Simulation summary

compound	space group	theory	m_e* [m_e]
AgCdHgAlTe4	I-4	r²SCAN	0.09
B₂Ba₂O₆Sr	C2/m, monoclinic	WC	0.61